Simulation summary

CoRhSe4 (space group P2/m); r2SCAN+rVV10; Co–Se nearest-neighbor distance 2.37 angstrom; Rh–Se nearest-neighbor distance 2.47 angstrom
ordered Ba₀.₅Ca₀.₅Pd (space group #166); DFT (r2SCAN); Fermi-level DOS projected onto Ba 5d orbitals (per eV per Ba atom) 0.32; Fermi-level DOS projected onto Ca 3d orbitals (per eV per Ca atom) 0.16; Fermi-level DOS projected onto Pd 4d orbitals (per eV per Pd atom) 0.046
La2YGaN (space group P4/mmm); DFT (r2SCAN); plasma frequency 3.11 eV; square root of the mean-square Fermi velocity 4.65 ×10⁵ m/s; ρ·λ 23.9 ×10⁻¹⁶ Ω m²; min. plasma freq. 3.11 eV; ω_p,max 3.12 eV; ρλ product along the best axis 23.4 ×10⁻¹⁶ Ω m²
CrGa₄ (space group #229); DFT (r2SCAN); plasma frequency 1.48 eV; square root of the mean-square Fermi velocity 4.36 ×10⁵ m/s; ρ·λ 110 ×10⁻¹⁶ Ω m²
Tl4SiS4 (space group Cc); hybrid DFT (HSE06); computed band gap 2.44 eV; vs experiment: Tl4SiS4 (phase not stated): band gap 2.2 eV
Hf₂ZrSi (space group #63); DFT (r2SCAN); CIE 1976 lightness 77; a* 4; b* value 3; CIELAB chroma 5
HfPdSi (space group Pnma); DFT (r2SCAN); bulk modulus B_0 181 GPa
Ba2InGa3Ge4 (space group P-4m2); DFT (r2SCAN); mean interband ε″ (800–2500 nm) 21